1. NbAl (P4/mmm): DFT (PBEsol) calculated band gap 0.00 eV